We ran r2SCAN+rVV10 on NH2 adsorbed on bare 4H-SiC(11-20) (coverage 0.93 per nm², intact) and found that its Bader net charge on the adsorbed molecule or its fragments is -0.79 e, its vacuum level shift ΔE_vac due to adsorption is -0.05 eV and its absolute value of the Hirshfeld magnetic moment on the adsorbate is 0.00 μB.

When Al(CH₃)₂Cl adsorbed on Ru-precovered (22.3 nm⁻²) Al-terminated RuAl(100) (slab area 1.07 × 10⁻¹⁴ cm² per cell) is calculated with rev-vdW-DF2 (remark: the surface itself rearranges; the layer rearranges into a lower form than its reference; it may split as it lands; the layer has a lower arrangement that the search missed; the layer is metastable), the net adsorbate charge (Bader partitioning of the electron density) is 0.29 e, the change in surface work function after adsorption is -0.42 eV and the highest adsorbate normal-mode frequency (harmonic approximation) is 3016 cm-1.

When atomic boron adsorbed on ruthenium (0001) with boron preadsorbed at 23.6 atoms/nm² (slab area 1.02 × 10⁻¹⁴ cm² per cell) is calculated with rev-vdW-DF2 (remark: the surface itself rearranges; the layer has a lower arrangement that the search missed; the search may have missed a lower arrangement of the layer), the net adsorbate charge (Bader partitioning of the electron density) is -0.05 e, the change in surface work function after adsorption is -0.14 eV and the highest adsorbate normal-mode frequency (harmonic approximation) is 865 cm-1.

When Ru(EtCp)2 adsorbed on hydroxylated monoclinic HfO2(001), with 7.6 bridging OH per nm² (molecular adsorption, coverage 0.95 nm⁻²) is calculated with r2SCAN+rVV10, the Bader net charge on the adsorbed molecule or its fragments is 0.03 e and the vacuum level shift ΔE_vac due to adsorption is -0.50 eV.

We ran r2SCAN+rVV10 on RuCp2 adsorbed on GaN(0001), with H on three in four of the top Ga atoms (molecular adsorption, coverage 0.95 nm⁻²) (remark: the slab has an unscreened polarization field; a bond of the surface opens) and found that its Bader net charge on the adsorbed molecule or its fragments is 0.13 e and its vacuum level shift ΔE_vac due to adsorption is -1.55 eV.

When GaMe3 adsorbed on fluorinated MgO(111), with 13.1 bridging F per nm² (coverage 1.09 per nm², intact) is calculated with r2SCAN+rVV10, the Bader net charge on the adsorbed molecule or its fragments is 0.02 e and the vacuum level shift ΔE_vac due to adsorption is 0.13 eV.

When N₂H₄ adsorbed on the clean Al(111) surface (molecular adsorption, coverage 0.91 nm⁻²) is calculated with r2SCAN+rVV10 (remark: some Bader basins are ill defined), the Bader net charge on the adsorbed molecule or its fragments is -0.09 e.

When MoF₃* on Si-terminated Mo₃Si(110) precovered with 17.7 Si*/nm² (slab area 1.35 × 10⁻¹⁴ cm² per cell) is calculated with rev-vdW-DF2 (remark: an adsorbed state may be short-lived; the search may have missed a lower arrangement of the layer), the net adsorbate charge (Bader partitioning of the electron density) is -0.88 e, the change in surface work function after adsorption is 0.56 eV and the highest adsorbate normal-mode frequency (harmonic approximation) is 614 cm-1.

When CH₄ on the bare surface of amorphous Al₂O₃ (molecular adsorption, coverage 0.90 nm⁻²) is calculated with r2SCAN+rVV10 (remark: one small patch, and a learned potential made the glass), the Bader net charge on the adsorbed molecule or its fragments is 0.00 e and the vacuum level shift ΔE_vac due to adsorption is -0.42 eV.

We ran rev-vdW-DF2 on cyclo[CCH₂CH₂CHCHCH₂CH₂CH]/θ-CuAl₂(101), Al/Cu termination and found that its net adsorbate charge (Bader partitioning of the electron density) is -0.72 e, its work function change upon adsorption at one adsorbate per 1.41 nm² is -0.37 eV and its highest adsorbate normal-mode frequency (harmonic approximation) is 3053 cm-1.

We ran rev-vdW-DF2 on Al(CH3)3 adsorbed on Al/Ni-terminated NiAl(110) precovered with 2.1 PF3 per nm² (0.94 nm² cell) and found that its net adsorbate charge (Bader partitioning of the electron density) is -0.08 e, its change in surface work function after adsorption is -0.16 eV and its highest adsorbate normal-mode frequency (harmonic approximation) is 3014 cm-1.

We ran rev-vdW-DF2 on the CH₃C(CH₂)CH₃ adsorbate on a tetragonal WSi₂(112) slab with Si termination and a pre-existing Si adlayer of 14.5 atoms/nm² (slab area 1.24 × 10⁻¹⁴ cm² per cell) (remark: the surface itself rearranges; an adsorbed state may be short-lived; the search may have missed a lower arrangement of the layer) and found that its net adsorbate charge (Bader partitioning of the electron density) is -1.20 e, its change in surface work function after adsorption is -0.44 eV and its highest adsorbate normal-mode frequency (harmonic approximation) is 2991 cm-1.

We ran rev-vdW-DF2 on Rh(cyclo[CCHCHCHCH]) adsorbed on Al/Rh-terminated RhAl(110) precovered with 4.9 AlCl per nm² (slab area 1.01 × 10⁻¹⁴ cm² per cell) (remark: an adsorbed state may be short-lived) and found that its net adsorbate charge (Bader partitioning of the electron density) is -1.87 e, its change in surface work function after adsorption is -0.82 eV and its highest adsorbate normal-mode frequency (harmonic approximation) is 3150 cm-1.

When Ti(CH3)2Cp2 adsorbed on Si-terminated C54-TiSi2(111) precovered with 3.9 N(CH3)2 per nm² (slab area 1.82 × 10⁻¹⁴ cm² per cell) is calculated with rev-vdW-DF2 (remark: the search may have missed a lower arrangement of the layer), the net adsorbate charge (Bader partitioning of the electron density) is -0.01 e, the change in surface work function after adsorption is 0.19 eV and the highest adsorbate normal-mode frequency (harmonic approximation) is 3166 cm-1.

We ran rev-vdW-DF2 on SiH₃SiH₂SiH₂ adsorbed on the Cl-precovered (8.5 nm⁻²), Co/Si-terminated CoSi(100) surface (slab area 1.17 × 10⁻¹⁴ cm² per cell) (remark: the surface itself rearranges; the layer rearranges into a higher form than its reference, and a lower one may exist) and found that its net adsorbate charge (Bader partitioning of the electron density) is 0.25 e, its change in surface work function after adsorption is -0.22 eV and its highest adsorbate normal-mode frequency (harmonic approximation) is 2219 cm-1.

We ran rev-vdW-DF2 on SiHN(C(CH₃)(NCH₃))(CH₃) adsorbate on the Ni/Si-terminated NiSi (010) facet (Miller indices for b < a < c) and found that its net adsorbate charge (Bader partitioning of the electron density) is -1.13 e, its work function change upon adsorption at one adsorbate per 1.16 nm² is -0.92 eV and its highest adsorbate normal-mode frequency (harmonic approximation) is 3017 cm-1.

We ran r2SCAN+rVV10 on trisilylamine adsorbed on bare bixbyite In2O3(111) (molecular adsorption, coverage 0.56 nm⁻²) (remark: at best metastable, as a reacted form is lower in r2SCAN+rVV10) and found that its Bader net charge on the adsorbed molecule or its fragments is 0.16 e and its vacuum level shift ΔE_vac due to adsorption is 0.12 eV.

We ran rev-vdW-DF2 on CH3CH adsorbed on Al-terminated Ni2Al3(10-11) and found that its net adsorbate charge (Bader partitioning of the electron density) is -1.31 e, its work function change upon adsorption at one adsorbate per 1.21 nm² is 0.11 eV and its highest adsorbate normal-mode frequency (harmonic approximation) is 2941 cm-1.

We ran r2SCAN+rVV10 on (CH3)3SiH on the clean Ta(110) surface (molecular adsorption, coverage 0.81 nm⁻²) (remark: at best metastable, as a reacted form is lower in r2SCAN+rVV10) and found that its Bader net charge on the adsorbed molecule or its fragments is -0.06 e and its Φ(with adsorbate) − Φ(without adsorbate) is -0.83 eV.

When HBr adsorbed on the Br-precovered (8.6 nm⁻²), Al/Sc-terminated Al₃Sc(111) surface (slab area 1.16 × 10⁻¹⁴ cm² per cell) is calculated with rev-vdW-DF2, the net adsorbate charge (Bader partitioning of the electron density) is -0.02 e, the change in surface work function after adsorption is 0.22 eV and the highest adsorbate normal-mode frequency (harmonic approximation) is 2405 cm-1.

When Mo(N(CH3)2)3 adsorbed on Mo/Si-terminated tetragonal MoSi2(110) is calculated with rev-vdW-DF2, the net adsorbate charge (Bader partitioning of the electron density) is -0.42 e, the work function change upon adsorption at one adsorbate per 1.61 nm² is -0.81 eV and the highest adsorbate normal-mode frequency (harmonic approximation) is 3023 cm-1.

When SiHI₂* on Si-terminated NbSi₂(10-12) precovered with 13.7 Si*/nm² (slab area 1.53 × 10⁻¹⁴ cm² per cell) is calculated with rev-vdW-DF2 (remark: the layer has a lower arrangement that the search missed), the net adsorbate charge (Bader partitioning of the electron density) is -0.17 e, the change in surface work function after adsorption is 0.14 eV and the highest adsorbate normal-mode frequency (harmonic approximation) is 2081 cm-1.

We ran rev-vdW-DF2 on HF adsorbed on the F-precovered (11.7 nm⁻²), Al/Ir-terminated IrAl(110) surface (slab area 1.02 × 10⁻¹⁴ cm² per cell) (remark: the surface itself rearranges; the layer rearranges into a lower form than its reference; may include a further rebuilding of the surface) and found that its net adsorbate charge (Bader partitioning of the electron density) is -0.03 e, its change in surface work function after adsorption is -0.63 eV and its highest adsorbate normal-mode frequency (harmonic approximation) is 2491 cm-1.

When Hf(CH₃O)(CH₃) on Hf/N-terminated HfN(100) is calculated with rev-vdW-DF2, the net adsorbate charge (Bader partitioning of the electron density) is -0.28 e, the work function change upon adsorption at one adsorbate per 1.03 nm² is -0.17 eV and the highest adsorbate normal-mode frequency (harmonic approximation) is 2995 cm-1.

We ran rev-vdW-DF2 on MoF₆* on CO-precovered Mo(110), 10.7 CO nm⁻² (slab area 1.12 × 10⁻¹⁴ cm² per cell) and found that its net adsorbate charge (Bader partitioning of the electron density) is -0.93 e, its change in surface work function after adsorption is 0.09 eV and its highest adsorbate normal-mode frequency (harmonic approximation) is 700 cm-1.

When Ir(CH₂CHCH) on IrSi(011) (axes b < a < c), Si termination, precovered with 2.5 Cl per nm² (slab area 1.57 × 10⁻¹⁴ cm² per cell) is calculated with rev-vdW-DF2, the net adsorbate charge (Bader partitioning of the electron density) is -1.21 e, the change in surface work function after adsorption is -0.32 eV and the highest adsorbate normal-mode frequency (harmonic approximation) is 3090 cm-1.

We ran rev-vdW-DF2 on Ir(C2H4)2(acac) adsorbed on Ir(211) precovered with 2.2 Si per nm² (1.82 nm² cell, acac: acetylacetonate) (remark: an adsorbed state may be short-lived) and found that its net adsorbate charge (Bader partitioning of the electron density) is -0.68 e, its change in surface work function after adsorption is -0.87 eV and its highest adsorbate normal-mode frequency (harmonic approximation) is 3108 cm-1.

We ran rev-vdW-DF2 on Si2Cl6 adsorbed on Si-terminated CoSi2(111) precovered with 16.1 Si per nm² (1.12 nm² cell) and found that its net adsorbate charge (Bader partitioning of the electron density) is -0.08 e, its change in surface work function after adsorption is -0.12 eV and its highest adsorbate normal-mode frequency (harmonic approximation) is 582 cm-1.

When CH₃CCH₃ on Al/Cu-terminated η2-CuAl(001) (axis setting b < c < a) is calculated with rev-vdW-DF2, the net adsorbate charge (Bader partitioning of the electron density) is -1.27 e, the work function change upon adsorption at one adsorbate per 1.23 nm² is 0.07 eV and the highest adsorbate normal-mode frequency (harmonic approximation) is 2921 cm-1.

When cyclo[C(CH)CCHCHCH] adsorbed on Si-terminated PtSi(011) (axes b < a < c) precovered with 15.8 Si per nm² (slab area 1.58 × 10⁻¹⁴ cm² per cell) is calculated with rev-vdW-DF2 (remark: the surface itself rearranges; the search may have missed a lower arrangement of the layer), the net adsorbate charge (Bader partitioning of the electron density) is -2.16 e, the change in surface work function after adsorption is -0.25 eV and the highest adsorbate normal-mode frequency (harmonic approximation) is 3123 cm-1.

We ran rev-vdW-DF2 on Rh(hfac)(CO)2 adsorbed on Rh(211) precovered with 11.2 B per nm² (1.78 nm² cell, hfac: hexafluoroacetylacetonate) and found that its net adsorbate charge (Bader partitioning of the electron density) is -0.83 e, its change in surface work function after adsorption is 0.39 eV and its highest adsorbate normal-mode frequency (harmonic approximation) is 2999 cm-1.

We ran r2SCAN+rVV10 on GeH₄ adsorbed on single-layer WS₂ without a substrate (molecular adsorption, coverage 0.72 nm⁻²) and found that its Bader net charge on the adsorbed molecule or its fragments is 0.00 e and its vacuum level shift ΔE_vac due to adsorption is -0.01 eV.